Simulation summary

When a surface O atom (bonded to 2 Hf, and to Cl of the adsorbate; 0.1 Å above the adsorbate-free surface's top heavy atom) beside intact adsorbed Cl2 on clean monoclinic HfO$_2$(001) surface (adsorption density 0.95 nm⁻²) is calculated with r²SCAN+rVV10 (remark: the surface is metastable, as it has a lower form; partly dissociated, with a bond stretched by over 18%; at best metastable, as a reacted form is lower; a bond of the surface opens), the shortest O–Hf bond length is 2.11 Å, the max. O-Hf bond distance is 2.23 Å and the d(O–Cl_ads) is 1.89 Å. When an antipolar o-Hf$_{0.5}$Zr$_{0.5}$O$_2$ (001) film (Pbca, freestanding, 6 cation layers thick) (indexed on a 10.0 × 5.2 × 5.1 Å cell, Hf and Zr in alternate planes, bare, doped with 1 Si for Hf per 53 Å² cell, dopants in the middle layers) is calculated with r²SCAN+rVV10 (remark: not checked against measurements), the mean Si ECoN is 4.9, the average bond length around silicon is 1.778 Å, the ⟨q$_{Bader}$⟩ of Si is 3.20 e and the average change in bond vectors far from the dopants is 0.05 Å. When an O atom (bonded to 1 In and 2 Ga at 1.83 to 2.16 Å) in amorphous In-Ga-Zn-O (In:Ga:Zn = 1:4:1) (undefected host, quenched structure no. 7) is calculated with r²SCAN with semicore states (remark: such values missed their lab check; a learned potential made the glass), the electric quadrupole coupling constant C_Q of the O-17 nucleus is 4.74 MHz. When Si interstitial at an a-type TED in SiC (P6$_3$mc) (4H polytype, b = 1/3⟨11-20⟩, line direction [0001], slip plane (1-100), lowest-energy core found, defect spacing 10.1 Å along the line) is calculated with r2SCAN (remark: this method missed its lab check in Si; may not be converged with the cell's size; a better reconstructed core would probably bind less; may include the metastable core's own relaxation), the dislocation binding energy with the Fermi level at the middle of the band gap, positive if attractive, defect charge +2 in the bulk and 0 at the dislocation core is 10.68 eV, the E$_b$ to the dislocation (q = +2, E$_b$ > 0 attractive) is 9.24 eV, the E$_b$ to the dislocation (q = +1, E$_b$ > 0 attractive) is 11.22 eV and the E$_b$ to the dislocation (q = 0, E$_b$ > 0 attractive) is 11.68 eV. When a C$_{i}$ center in wurtzite ZnO (P6$_3$mc) (1 × 10²⁰ cm⁻³ defects in the +1 charge state, 1 unpaired electron each, excluding scattering by free carriers) is calculated with PBEsol (partly with r²SCAN force constants) + T-matrix and Boltzmann transport (remark: the same calculation in r2SCAN missed its lab check on dopants that give free carriers; the defect's scattering is probably a little low; leaves out scattering by the defect's spin or reorientation; from a small supercell, whose images affect the defect strongly; rough, as an atom is too loosely held to be harmonic), the defect contribution to the mean phonon scattering rate at 1.5 THz is 7.7 ns⁻¹, the defect contribution to the mean phonon scattering rate at 2 THz is 57 ns⁻¹, the defect contribution to the mean phonon scattering rate at 3 THz is 67 ns⁻¹ and the defect contribution to the mean phonon scattering rate at 4 THz is 59 ns⁻¹. When a (111) SrO/BaO superlattice in the rock-salt structure (alternating layers 3 and 1 cation planes thick, mechanically free) is calculated with HSE06 on r²SCAN+rVV10 geometries (remark: not checked against measurements), the energy relative to 0.75 rock-salt SrO + 0.25 rock-salt BaO is 34.8 meV per formula unit. When a Ga atom (bonded to 4 O; 3.67 Å from the defect) at an O vacancy (charge +2; the missing O was bonded to 2 Ga and 1 Zn; nearest metals Zn at 2.2 Å, Ga at 2.9 Å, Ga at 3.4 Å, Ga at 3.4 Å and Zn at 3.4 Å) in amorphous Ga-Zn oxide (Ga:Zn = 2:1) is calculated with LAK on r²SCAN geometries (remark: such values missed their lab check; a learned potential made the glass; includes a lasting rearrangement of the glass; the sign means little, as η is near 1), the ⁷¹Ga quadrupole coupling constant (C_Q) is 16.2 MHz. We ran PBEsol on the band of the Hf-O stretch of OH bonded to Hf (mixed with the motion of the slab's own bonds; the higher in wavenumber of 2 such; one mode per cell) at the reacting site after the step Hf-O-H* + SiH(NMe2)3 → Hf-O-SiH(NMe2)2* + HNMe2 (earlier: HfCl4 binds at O-H and loses Cl as HCl, then H2O replaces the grafted group's Cl with OH, releasing HCl (three times)) on hydroxylated α-cristobalite SiO$_2$(101) (single silanols, 4.9 OH/nm²) (simulation cell of 1.6 nm²) (remark: not checked against measurements; the product may have lower forms; less sure, as it couples to atoms that were held) and found that its IR band intensity per simulation cell (electric field along the surface normal) is 19 km/mol. When the reaction Mo(CH2CHCH2)Cp(CO)2* → Mo(CH2CHCH2)Cp(CO)* + CO* on Mo(321) precovered with 10.8 H per nm² (A = 1.67 nm²) is calculated with harmonic transition-state theory on optB88-vdW//rev-vdW-DF2 (remark: the same calculation in rev-vdW-DF2 missed its lab check on clean surfaces' barriers; the saddle has no imaginary mode on a rigid slab; may be too fast, as any rise to the separated fragments isn't counted), the log10(s$_r$) at 300 °C, with s$_r$ the reactive sticking coefficient without blocking by the layer is 0.0. When Al(C$_2$H$_5$)$_2$(NH$_2$) + NH$_3$ → Al(C$_2$H$_5$)(NH$_2$)$_2$ + C$_2$H$_6$ (gas-phase protonolysis) is calculated with transition-state theory with Eckart tunneling on PBE0-D3(BJ)//ωB97X-D3(BJ) (remark: the same calculation in ωB97M-V missed its lab check on rates), the base-10 logarithm of the limiting high-pressure rate constant k$_∞$ in cm³ molecule⁻¹ s⁻¹ at 100 °C is -15.7, the base-10 logarithm of the limiting high-pressure rate constant k$_∞$ in cm³ molecule⁻¹ s⁻¹ at 200 °C is -15.2, the base-10 logarithm of the limiting high-pressure rate constant k$_∞$ in cm³ molecule⁻¹ s⁻¹ at 300 °C is -14.7 and the base-10 logarithm of the limiting high-pressure rate constant k$_∞$ in cm³ molecule⁻¹ s⁻¹ at 400 °C is -14.4. When subsurface interstitial N under the Ni/Si-terminated NiSi(010) surface (axes b < a < c, the most weakly bound atom of an adsorbed layer of 10.4 N atoms/nm² (6 per cell), with the others left on the surface, most stable site 2.15 to 4.3 Å deep) is calculated with r²SCAN+rVV10 on rescaled rev-vdW-DF2 geometries (remark: the same calculation in rev-vdW-DF2 missed its lab check on pure metals), the energy with respect to surface-adsorbed N is 1.54 eV. When an ordered monolayer of C6H6O (R-OH → RO* + H*, R = phenyl, H* on a surface anion) on clean rutile GeO$_2$(110) is calculated with BEEF-vdW on rev-vdW-DF2 geometries (remark: not checked against measurements; sensitive to the slab's thickness; a small difference, which magnifies errors; at one density or more, protons moved, so the layer isn't quite the equation's product), the ΔE$_{rxn}$ per additional molecule for a coverage change from 3.74 to 4.20 nm⁻² (exothermic if negative) is -0.5 eV. We ran RPBE//r²SCAN+rVV10 on the etch step *RuCl + *Cl → RuCl2(g) (the Ru is an adatom, and takes Cl from the terrace) on Ru(10-10) with 1.1×10¹⁴ Cl/cm² on its terrace (cell area 0.92 nm²) (remark: not checked against measurements; its electronic state is in doubt; r2SCAN+rVV10's magnetism here may be an artefact; the open-shell product is less sure; the saddle may be that of another motion) and found that its highest overall barrier between any state and a later state, with the desorption step counted is 4.67 eV. When Pt(111) with a quarter monolayer of Cl is calculated with RPBE (remark: the clean slab's structure differs between functionals; the added element's arrangement is assumed), the work function Φ is 5.47 eV. When cubic In$_2$O$_3$ (space group Ia-3) in which Lu replaces 1.56% of the In atoms (4.8×10²⁰ cm⁻³) (ordered neutral dopants, site CN = 6 (O neighbors), undoped-host lattice (r2SCAN), site sym. 2, w/o SOC) is calculated with LAK on r²SCAN geometries (remark: not checked against measurements; another form is close in energy, and other methods may prefer it), the CB velocity ratio (doped/undoped, corrected for zone folding, at the E$_F$ expected for 1 e⁻ per dopant) is 0.99, the spectral weight of the unfolded conduction band at the level corresponding to one electron per dopant is 99 %, the Lu-derived fraction of the conduction band (CB) at the nominal Fermi level for one electron per impurity is 0.4 % and the conduction-band character from the original atom on the dopant site before substitution, at the one-electron-per-dopant Fermi level is 0.9 %. When the reaction SbH3(g) → SbH2* + H* (dissociative adsorption; SbH2 goes to the In atom and H to the P atom) at two bonded surface atoms (bare In and bare P) on clean InP(110) (1.47 nm² cell) is calculated with rev-vdW-DF2//r²SCAN+rVV10 (remark: r2SCAN+rVV10 missed its lab check on barriers), the activation energy from the adsorbed state is 0.91 eV, the energy of the transition state with respect to the infinitely separated reactants is 0.33 eV and the reverse activation energy is 1.44 eV. When an Ir$_{Ga}$ center in cubic GaP is calculated with r2SCAN (remark: this charge state isn't settled), the Bader charge of the Ir atom in charge state -2 is -0.34 e. When cyclo[C(CH3)(O)CHCHCHCH] adsorbed on Rh(100) is calculated with rev-vdW-DF2, the shortest O–Rh bond length between adsorbate and surface is 2.08 Å, the shortest C–Rh bond length between adsorbate and surface is 2.12 Å, the longest C-C bond length in the adsorbate is 1.53 Å and the carbon–oxygen bond length in the adsorbate is 1.45 Å. We ran r2SCAN on a Zn atom (bonded to 4 O; 3.58 Å from the defect) at an O vacancy with one H 2.5 Å away (charge -1; as H on metal; the missing O was bonded to 4 In; the metals nearest to the vacant site are In at 1.6 Å, In at 1.9 Å, In at 2.4 Å, In at 2.6 Å and Zn at 3.6 Å) in amorphous In-Zn-O with In:Zn = 2:1 (remark: not checked against measurements; a learned potential made the glass; it may ionize in a larger cell; metals trap two of the electrons, and in HSE06 such forms are almost never as stable as charge +1; without the cell's charged background, about 0.2 eV higher per unit of positive charge; with the core hole its sign may differ) and found that its Zn 1s XPS binding energy shift (initial-state approximation) referenced to the mean of all Zn sites in the defect-free film is -0.08 eV and its ΔE$_B$(Zn 1s, initial state) with respect to the same site in the defect-free cell is 0.02 eV. When cubic ZnS (F-43m) with I on 3.12% of the S sites (8.0×10²⁰ cm⁻³) (periodic array of neutral dopants, at the undoped r2SCAN lattice, no spin-orbit coupling) is calculated with HSE06 on r²SCAN geometries (remark: not checked against measurements), the Fermi velocity relative to that of the undoped band, corrected for supercell zone folding is 1.03, the unfolded-band spectral weight at k$_F$ is 84 %, the I character of the band at the Fermi surface is 0.5 % and the projected weight of the undoped band on the atom to be replaced, at the Fermi surface is 1.8 %. We ran optB88-vdW//rev-vdW-DF2 on adsorbed WOF on tetragonal WSi$_2$(112) (Si termination, 9.6 O/nm² preadsorbed) (A = 1.24 nm²) (remark: the same calculation in rev-vdW-DF2 missed its lab check on clean surfaces; the surface itself rearranges; the layer rearranges into a higher form than its reference, and a lower one may exist; the layer has a lower arrangement that the search missed; the search may have missed a lower arrangement of the layer; may include a further rebuilding of the surface) and found that its adsorption energy, with more negative values meaning stronger binding is -5.66 eV. When Ga$_{i}$-Cd$_{Ga}$ in wurtzite GaN (P6$_3$mc) (charge 0, atom: Cd with 4 N at 2.12 to 2.29 Å and 1 Ga at 2.71 Å, part of the defect) is calculated with r2SCAN, the ground-state q$_{Bader}$(Cd) is 0.96 e. When a K$_{Sc}$ center in ScAl$_7$N$_8$ (Cm) (ordered phase of the alloy) is calculated with DD-RSH-CAM, the emission FWHM at 300 K for electron capture in charge state -1 is 0.66 eV. When RhCl3 adsorbed on silicon-terminated RhSi(011) with the MnP structure (lattice axes b < a < c) and a precoverage of 15.2 H per nm² (supercell area of 1.58 nm²) is calculated with r²SCAN+rVV10//rev-vdW-DF2 (remark: the same calculation in rev-vdW-DF2 missed its lab check on clean surfaces; an adsorbed state may be short-lived), the adsorption energy, with more negative values meaning stronger binding is -3.73 eV. We ran PBEsol ΔSCF on r²SCAN+rVV10 geometries on a surface Ti atom (bonded to 5 N, and to In of the adsorbate; 0.1 Å below the adsorbate-free surface's top heavy atom) beside the adsorbed product of the step InMe3 → InMe2* + Me* on clean TiN(100) (adsorption density 0.86 nm⁻²) (remark: its lab check passed, but had no case like this; its calibration, in a metal, may not carry over; the product may have lower forms) and found that its binding energy of the Ti 2p3/2 photoemission line (zero at the Fermi level, calibrated using one measured line) is 454.71 eV. We ran HSE06 on Li$_{Ga}$-Be$_{Ga}$ in monoclinic Ga$_2$O$_3$ (global-minimum configuration found for each charge state) (remark: the supercell may bias an open shell's anisotropy; not checked against measurements) and found that its minimum principal component of the elastic dipole tensor for q = 0 (positive = expansive) is -16.0 eV, its intermediate eigenvalue of the elastic dipole tensor in charge state 0 (positive for lattice expansion) is -1.6 eV and its largest principal value of the elastic dipole tensor in charge state 0 (positive for lattice expansion) is 8.4 eV. We ran LC-ωPBE-D3(BJ)/SMD//B3LYP-D4 on the Si–O bond cleavage of Si(CH$_2$CH$_2$CF$_3$)(CH$_3$)$_2$–OSiH$_3$ by the F⁻ anion in aqueous solution (cluster model of a silylated oxide or low-k dielectric film) (3 additional explicit water molecules, 1 M etchant, associative mechanism) (remark: this method missed its lab check; the change with temperature is unreliable) and found that its log10 of the reaction rate per bond in 1/s from the Eyring equation at 80 °C with 1 M etchant is -3.2. When an In atom (bonded to 5 O; 3.18 Å from the defect) at an O vacancy holding one H (charge -1; as H on metal; the missing O was bonded to 4 In; nearest metals In at 1.7 Å, In at 1.9 Å, In at 2.6 Å, In at 2.6 Å and In at 4.0 Å) in amorphous In-Ga-Zn-O (In:Ga:Zn = 10:1:1) is calculated with r2SCAN (remark: not checked against measurements; a learned potential made the glass; it may ionize in a larger cell; metals trap two of the electrons, and in HSE06 such forms are almost never as stable as charge +1; without the cell's charged background, about 0.2 eV higher per unit of positive charge; with the core hole its sign may differ), the In 1s XPS binding energy shift (initial-state approximation) referenced to the mean of all In sites in the defect-free film is 0.13 eV and the ΔE$_B$(In 1s, initial state) with respect to the same site in the defect-free cell is -0.12 eV. We ran HSE06 at r²SCAN's lattice on Y$_{Zr}$-N$_{O}$ in monoclinic ZrO$_2$ (P2$_1$/c) (charge state +3, 3-fold coordinated O site, C1 symmetry) and found that its average N–O bond length over 2 bonds to the defect N is 1.343 Å. When an O atom (bonded to 3 Ga; 2.69 Å from the defect) at an O vacancy holding one H (charge -1; as H on metal; the missing O was bonded to 3 Ga; nearest metals Ga at 1.6 Å, Ga at 2.1 Å, Ga at 2.2 Å, Zn at 3.2 Å and Ga at 3.6 Å) in amorphous Ga-Zn-O with Ga:Zn = 5:1 is calculated with r2SCAN (remark: not checked against measurements; a learned potential made the glass; metals trap two of the electrons; without the cell's charged background, about 0.2 eV higher per unit of positive charge; with the core hole its sign may differ), the O 1s XPS binding energy shift (initial-state approximation) referenced to the mean of all O sites in the defect-free film is 0.40 eV and the ΔE$_B$(O 1s, initial state) with respect to the same site in the defect-free cell is -0.11 eV. We ran binary-encounter-Bethe (BEB) theory on Hartree-Fock orbitals with an ωB97M-V threshold on gaseous NbCl4(NHtBu) (name: (tert-butylamido)tetrachloroniobium) (remark: not checked against measurements) and found that its total cross section for ionization by electron impact at 10 eV is 0.00762 Å², its total cross section for ionization by electron impact at 12 eV is 0.316 Å², its total cross section for ionization by electron impact at 15 eV is 2.50 Å², its total cross section for ionization by electron impact at 20 eV is 8.91 Å², its total cross section for ionization by electron impact at 30 eV is 18.0 Å² and its total cross section for ionization by electron impact at 50 eV is 25.8 Å². We ran r²SCAN ΔSCF on an O atom (neighbours Ga at 1.84 Å (which has 5 O), Ga at 2.01 Å (6 O), In at 2.14 Å (5 O), In at 2.33 Å (5 O); 2.84 Å from the defect) at an O vacancy holding one H (charge +1; as H on metal; the missing O was bonded to 4 In; nearest metals In at 2.2 Å, In at 2.4 Å, In at 2.6 Å, In at 2.7 Å and Ga at 2.9 Å) in amorphous In-Ga-O with In:Ga = 3:1 (remark: not checked against measurements; a learned potential made the glass; without the cell's charged background, about 0.2 eV higher per unit of positive charge) and found that its ΔE$_B$(O 1s) with respect to the pristine-film O average is 0.51 eV.